{"compound": "Na2PtBr4", "space_group": "I4/mmm, no. 139", "method": "r2SCAN+rVV10", "nearest neighbours (Pt–Br) [Å]": 2.44, "nearest neighbours (Na–Br) [Å]": 3.16}